DFT results

## Ga<sub>4</sub>Al<sub>2</sub>SbPAs<sub>4</sub> (C2)
PBEsol results
energy of mixing from Ga2AlPAs2 and Ga2AlSbAs2 in the C2 structure: 3.950 meV/atom
hole mass (harmonic mean over directions): 0.125 m_e

## L10 FeNi (P4/mmm), (110) surface, 3.5 Å film
PW91 results
remark: doubtful: it includes the strain energy of another functional's geometry
surface energy: 2.28 J/m2

## MgZn2O3 (P3m1), Cu substituting for Zn (site 3 of 4), 25% Cu
PBE results
remark: doubtful
net spin moment of the cell: 0.358 μB
largest spin moment on one atom: 0.213 μB

## ScAl<sub>5</sub>N<sub>6</sub> (scandium aluminum nitride) (R3), point defect S<sub>N</sub> (site 4 of 4), 1 out of 12
PW91 results
remark: doubtful: the moment doesn't fit the electron count, so bands are partly filled on this k-mesh
net spin moment of the cell: 0.844 μB
largest spin moment on one atom: 0.175 μB

## TiOCl (Pmmn), 2D slab, thickness 1 layer
LDA results
density of states within about 0.2 eV of the Fermi level: 0.510 states/eV per atom

## Pt-Pd compound Pt<sub>3</sub>Pd<sub>2</sub> (R-3m), (10-11) face, d<sub>slab</sub> = 7.1 Å
MACE-MPA-0 (machine-learned potential) results
surface energy: 1.81 J/m2

## Ti-Ta-Al compound TiTaAl<sub>4</sub> (Imma), neutral point defect V<sub>Ti</sub>, 24-atom supercell, referenced to the pure elements
MACE-MPA-0 (machine-learned potential) results
formation energy: 1.93 eV

## CdZnAl<sub>4</sub>O<sub>8</sub> (cadmium zinc aluminum oxide) (F-43m)
r²SCAN results
lattice constant a: 8.244 Å

## InGaS<sub>2</sub> (indium gallium sulfide) (R3m)
LDA results
lowest optical phonon at the zone centre (negative if imaginary): 59.13 cm⁻¹

## NaLiNb<sub>2</sub>O<sub>6</sub> (sodium lithium niobium oxide) (R3), point defect N<sub>O</sub> (4-fold site), 1 out of 24
r2SCAN+D3(BJ) results
net spin moment of the cell: 1 μB
largest spin moment on one atom: 0.615 μB

## Mg2CdZn3O6 (C2)
PBE results
formation energy: -1.73 eV/atom

## Ti-Ta-Ru compound TiTaRu<sub>2</sub> (Fm-3m)
LDA (VWN) results
mean Fermi velocity: 3.368 10⁵ m/s

## YInSc<sub>2</sub>Al<sub>2</sub>N<sub>6</sub> (C2)
rev-vdW-DF2 results
hole mass (harmonic mean over directions): 0.450 m_e

## Ag-Cu-Sn compound Ag<sub>5</sub>CuSn<sub>2</sub> (P2<sub>1</sub>/m)
MACE-MPA-0 (machine-learned potential) results
bulk modulus: 68 GPa

## PbFCl-type PrOCl
RPBE+D3(BJ) results
magnetic moment: 0.67 μB/atom

## wurtzite CdS (P63mc), neutral S interstitial, under -1.6% of biaxial strain in the (0001) plane, 36-atom cell, Cd-rich
SevenNet-0 (machine-learned potential) results
formation energy: 2.61 eV

## Lu-Zr-Pt-Au compound LuZrPt<sub>3</sub>Au (Cm)
SevenNet-l3i5 (machine-learned potential) results
remark: doubtful: the cell and its end members may not have kept one structure
energy of mixing from LuZrAu4 and LuZrPt4 in the C2/m structure: -35.35 meV/atom

## Rb-Au-In compound RbAu<sub>4</sub>In<sub>6</sub> (P-6m2)
r²SCAN results
remark: doubtful
density of states within about 0.4 eV of the Fermi level: 0.304 states/eV per atom

## TiGeO4 (Cmmm)
PBE results
volume: 10.2 Å³/atom

## GeSi<sub>2</sub> (P-1), point defect Al<sub>Ge</sub> (next to 1 Ge and 3 Si), 1 out of 8
r²SCAN results
lattice constant a: 3.893 Å
lattice constant b: 6.767 Å
lattice constant c: 10.34 Å
mean distance from the doped site to its 4 nearest neighbours: 2.429 Å
change in volume per atom: 0.633 %

## InGaNSb (R3m)
PW91 results
formation energy: 0.06 eV/atom

## InTe (indium telluride) (Fm-3m), (001) face, d<sub>slab</sub> = 9.4 Å
PBE results
density of states within about 0.2 eV of the Fermi level: 0.434 states/eV per atom

## YScAlN3 (P3m1), S substituting for N (next to 3 Al and 3 Sc), 1 in 12
PBE results
lattice constant a: 3.251 Å
lattice constant c: 7.910 Å
mean distance from the doped site to its 6 nearest neighbours: 2.418 Å
change in volume per atom: 4.465 %

## TaWSe<sub>4</sub> (tantalum tungsten selenide) (P-3m1), neutral point defect H<sub>i</sub>, 36-atom supercell, referenced to the pure elements
r2SCAN+D3(BJ) results
remark: doubtful: the cell's symmetry or starting geometry may have kept it from a lower structure
formation energy: 0.97 eV